Crystal; Symmetry; Case; experimental value; Theory; Result
rock-salt KBr; Fm-3m; -; bulk modulus = 14.8 GPa (rocksalt, 293 K); PBEsol; bulk modulus B 16 GPa
2H-SiC; P63mc; +1.6% biaxial strain in the (0001) plane; -; PBEsol; (0001) out-of-plane strain -0.318 %